Calculated properties

| crystal | space group | functional | heat of formation [eV atom⁻¹] |
|---|---|---|---|
| LaCu3 | Cmcm | r2SCAN | -0.14 |